Simulation summary

Crystal & Space group & Case & Method & Remark & Result \\
\hline
ferroelectric orthorhombic HfO$_2$ & - & interstitial Al (Al$_{i}$) & HSE06 hybrid DFT & a lower state may be missing; a further charge may be stable; this method missed its lab check & lowest value of q among the stable charge states -3 e \\
elementary step Ir(CH$_2$CHCH$_2$)(CO)$_3$* → Ir(CH$_2$CCH$_2$)(CO)$_3$* + H* on NH-covered Ir(111) with 5.6 preadsorbed NH per nm² & - & 1.61 nm² cell & harmonic transition-state theory on optB88-vdW//rev-vdW-DF2 & the same calculation in rev-vdW-DF2 missed its lab check on clean surfaces' barriers; a bond is so stretched that an adsorbate may be little more than its pieces; a ligand is bound by another atom than usual; the layer rearranges into a higher form than its reference, and a lower one may exist; an adsorbed state may be short-lived; the layer has a lower arrangement that the search missed; the search may have missed a lower arrangement of the layer; may be too fast, as any rise to the separated fragments isn't counted & log10 k$_f$(200 °C) in s⁻¹ 10.1; log10 k$_f$(300 °C) in s⁻¹ 10.6; log10 k$_f$(400 °C) in s⁻¹ 11.0 \\
substitutional Sc at the Ni site 0.1 Å below the Ni/Si-terminated NiSi(010) surface & - & axes b < a < c, Sc relaxes off the site & RPBE on rescaled rev-vdW-DF2 geometries & the same calculation in rev-vdW-DF2 missed its lab check on pure metals; metastable, as a structure with a displaced host atom lies lower & Sc-for-Ni substitutional energy E$_{subst}$ (reference states: pure solid Sc, pure ferromagnetic solid Ni) -0.59 eV; impurity segregation energy, E(this site) − E(same site type 5.0 Å deep) -2.52 eV \\
H interstitial in amorphous SnO$_2$ & - & 156-atom sample no. 5 & r2SCAN meta-GGA & a learned potential made the glass; not checked against measurements & all-O-site mean energy relative to the global minimum found, q = +1 0.85 eV; energy scatter (1σ) over all O sites, charge +1 0.43 eV \\
amorphous InZnO_x (In/Zn = 1/1) & - & O atom (bonded to 2 In and 2 Zn; 2.61 Å from the defect) at an O vacancy with one H 3.4 Å away (charge -1; as H on metal; the missing O was bonded to 3 In and 1 Zn; the metals nearest to the vacant site are Zn at 1.6 Å, In at 1.9 Å, In at 1.9 Å, In at 2.8 Å and In at 3.4 Å) & r2SCAN meta-GGA & not checked against measurements; a learned potential made the glass; it may ionize in a larger cell; metals trap two of the electrons, and in HSE06 such forms are almost never as stable as charge +1; without the cell's charged background, about 0.2 eV higher per unit of positive charge; with the core hole its sign may differ & initial-state chemical shift of the O 1s binding energy from its mean in the defect-free film 0.45 eV; initial-state O 1s core-level binding energy shift relative to the same atom in the defect-free structure 0.12 eV \\
antipolar orthorhombic (Pbca) HfO2 with Al on 6.25% of the cation sites and Nb on 6.25% of the cation sites & - & clamped to the polar phase's (001) plane at -2% biaxial strain, in its own lowest orientation, one quasi-random Hf28Al2Nb2O64 cell & HSE06 on r2SCAN+rVV10 geometries & not checked against measurements & energy relative to the polar orthorhombic Pca2_1 film -18.3 meV per formula unit \\
w-AlN & - & B–Zr complex (B$_{Al}$–Zr$_{Al}$), in its lowest form at each charge & r2SCAN meta-GGA & not checked against measurements & lowest eigenvalue of the elastic dipole tensor in charge state -1, with the Fermi level at the VBM (positive for lattice expansion) -3.8 eV; intermediate principal double-force moment of the defect (elastic dipole, positive = expansive), charge -1, Fermi level at the top of the valence band 5.5 eV; largest principal elastic dipole component, q = -1, Fermi level referenced to and set at the VBM (positive sign for lattice dilation) 19.6 eV \\
bare RuAl (110) substrate & - & C atom (bonded to H and 2 C, and to Al of the surface) of intact adsorbed phenol, coverage 1.00 per nm² & r2SCAN ΔSCF on r2SCAN+rVV10 geometries & not checked against measurements & core-level C 1s binding-energy shift (relative to C bonded to H and 2 C in gaseous phenol, a mean over 2 such atoms, after adding the adsorbate-free surface's work function) -1.16 eV; initial-state part of the C 1s shift (relative to C bonded to H and 2 C in gaseous phenol, a mean over 2 such atoms, after adding the adsorbate-free surface's work function) 1.68 eV; final-state (screening) part of the C 1s shift (relative to C bonded to H and 2 C in gaseous phenol, a mean over 2 such atoms, after adding the adsorbate-free surface's work function) -2.84 eV \\
cubic ordered Mg$_{0.25}$Zn$_{0.75}$Se & #215 & vanadium-on-Zn substitution, an ordered alloy & DD-RSH-CAM & - & d$_{NN}$(V–Se) at q = +1 2.44 Å; magnitude of the V displacement from its lattice site for defect charge +1 0.01 Å; d$_{NN}$(V–Se) at q = 0 2.55 Å; magnitude of the V displacement from its lattice site for defect charge 0 0.13 Å \\
polar orthorhombic (Pca21) Hf0.5Zr0.5O2 with Tb on 6.25% of the cation sites and compensating vacancies on 1.56% of the O sites & - & stress-free, one quasi-random Hf15Zr15Tb2O63 cell & r2SCAN+rVV10 & - & effective coordination number (ECN) of O 3.4; mean bond length around O 2.141 Å \\
an antiparallel bilayer of CdI2-type ZnBr2 on HfSe2 in AbC BaC stacking & - & sites lettered from the bottom, anions in capitals, strained to a common lattice & HSE06-D3(BJ) on r2SCAN+rVV10 geometries & not checked against measurements; sensitive to the layer spacing, which this method didn't relax & energy difference relative to the AbC AcB stacking configuration 10.72 meV per unit cell \\
CuCl (110) & - & ligand transfer Cl* + HBr → Br* + HCl, which hands Br to a top Cu atom (originally bonded to 3 Cl), 1.60 nm² cell & rev-vdW-DF2//r2SCAN+rVV10 & r2SCAN+rVV10 missed its lab check on barriers; a lower path may exist; the whole slab distorted, so it may not be the real surface & activation energy E$_a$, referenced to the adsorbed state 0.30 eV; transition-state energy vs. reactants at infinite separation 0.02 eV; activation energy of the reverse reaction, measured from the adsorbed products 0.53 eV; overall activation energy with desorption included, taken as the largest climb from any state to a later one 0.30 eV \\
gas-phase reaction Hf(OMe)3(OEt) → Hf(OMe)3 + OEt & - & - & a collision-limit estimate on PBE0-D3(BJ) & not checked against measurements & log10(k∞,max/s⁻¹) at 200 °C -31.1; log10(k∞,max/s⁻¹) at 300 °C -22.1; log10(k∞,max/s⁻¹) at 400 °C -15.8 \\
the reaction MoCl5* → MoCl4* + Cl* on Si-terminated tetragonal MoSi2(112) precovered with 4.8 Cl per nm² & - & 1.24 nm² cell & harmonic transition-state theory on rev-vdW-DF2 & this method missed its lab check on clean surfaces' barriers; the surface itself rearranges; the layer rearranges into a higher form than its reference, and a lower one may exist; may be too fast, as any rise to the separated fragments isn't counted & log10(reaction probability per collision from the gas) at 300 °C, site blocking by the layer ignored -0.3 \\
amorphous indium gallium zinc oxide with an atomic ratio of In:Ga:Zn = 1:4:1 & - & O atom (bonded to 1 In, 1 Ga and 2 Zn; 3.92 Å from the defect) at interstitial H (charge +1; as a hydroxyl; nearest metals Ga at 2.3 Å, In at 2.5 Å, In at 2.5 Å, Ga at 2.6 Å and Ga at 2.8 Å) & LAK on r2SCAN geometries & such values missed their lab check; a learned potential made the glass & ¹⁷O NMR quadrupolar coupling parameter C_Q 4.14 MHz \\
tetragonal ordered Mg$_{0.5}$Zn$_{0.5}$Se & #115 & Ga-on-Zn substitution (Ga$_{Zn}$), an ordered alloy & DD-RSH-CAM & a lower state may be missing; this method missed its lab check & trap level E$_t$ − E$_v$ (+/-) 3.33 eV; trap depth E$_c$ − E$_t$ (+/-) 0.42 eV \\
elementary step AlH(CH$_3$)Cl* + * → AlHCl* + CH$_3$* on Al-terminated Ni$_2$Al$_3$(10$\bar{1}$1) & - & - & harmonic transition-state theory on r2SCAN+rVV10//rev-vdW-DF2 & the same calculation in rev-vdW-DF2 missed its lab check on barriers & log10 k$_f$(200 °C) in s⁻¹ 3.4; log10 k$_f$(300 °C) in s⁻¹ 5.0; log10 k$_f$(400 °C) in s⁻¹ 6.1; common logarithm of the rate constant of the back reaction in s⁻¹ per site, at 300 °C and unit coverages 4.9; log10 of the reactive sticking coefficient at 300 °C 0.0 \\
O vacancy near the interface in HfO$_2$/SiO$_2$/Si(001) & - & 0.9 Å into the amorphous HfO2 from interface 3, the second interface of SiO2 with HfO2, at a site bonded to 2 Hf + 1 Si & HSE06 hybrid DFT & one site in one model; its rebonding leaves an atom further out short of a bond & spin-only total magnetic moment of the supercell, charge state +2 0.00 μB; smallest Hf-Hf interatomic distance across the vacant site (charge state +2) 3.72 Å \\
amorphous InGaO_x (In/Ga = 2/1) & - & O atom (bonded to 3 In at 2.07 Å), defect-free, quenched sample 6 & HSE06 on r2SCAN geometries & such values missed their lab check; a learned potential made the glass & ¹⁷O NMR quadrupolar coupling parameter C_Q 6.11 MHz \\
a CuInP2S6-type monolayer of AgLaP2Se6 & - & uniform polarization reversal at fixed lattice, starting with the dipole pointing down, s is the path length over all atoms & r2SCAN+rVV10 & not checked against measurements & energy with respect to the initial configuration at s = 0.25 Å 12.7 meV per 10-atom cell; energy with respect to the initial configuration at s = 0.51 Å 41.2 meV per 10-atom cell; energy with respect to the initial configuration at s = 0.76 Å 74.9 meV per 10-atom cell; energy with respect to the initial configuration at s = 0.99 Å 99.8 meV per 10-atom cell; energy with respect to the initial configuration at s = 1.26 Å 110.2 meV per 10-atom cell \\
Si adatom on the Al-terminated Al$_3$Ti(110) surface & - & 1.4 Si atoms/nm², most stable site & r2SCAN+rVV10 on rescaled rev-vdW-DF2 geometries & the same calculation in rev-vdW-DF2 missed its lab check on pure metals; metastable, as a structure with a displaced host atom lies lower & adsorption energy of Si relative to elemental solid Si, negative if exothermic -0.01 eV \\
amorphous GaZnO_x (Ga/Zn = 2/1) & - & Ga atom (neighbours O at 1.85, 1.86 and 1.91 Å; H at 1.54 Å; nearest metal Zn at 3.04 Å; 1.54 Å from the defect) at interstitial H (charge -1; as H on metal; nearest metals Ga at 1.5 Å, Zn at 2.2 Å, Ga at 2.7 Å, Ga at 3.2 Å and Zn at 3.7 Å) & r2SCAN meta-GGA & such values missed their lab check; a learned potential made the glass; usually not the lowest form at this charge; the sign means little, as η is near 1 & C_Q(⁷¹Ga) 26.7 MHz; quadrupolar asymmetry parameter η$_Q$ 0.97 \\
rutile (TiO$_2$) & - & Mg–vacancy complex (Mg$_{Ti}$–V$_{O}$), charge -1, spin 1/2, about C1 symmetry & DD-PBE0 on HSE06 geometries & - & total magnesium spin population 0.00 electrons; total oxygen spin population 0.04 electrons; total titanium spin population 0.96 electrons \\
amorphous SiO$_2$ with Si-CH$_3$ at a density of 4.1 nm⁻² & - & one impact of a neutral 25 eV Xe atom, incident along the normal, on a line that passes 0.98 Å from H 1.2 Å above the top and 1.54 Å from H 1.4 Å above the top, slab at 0 K, at the moment of the greatest force on the projectile & r2SCAN+rVV10 on r2SCAN geometries & not checked against measurements; one trajectory, not a mean; a learned potential made the glass & E$_{pot}$ − E$_{pot}$(slab at rest, projectile at ∞) 6.25 eV \\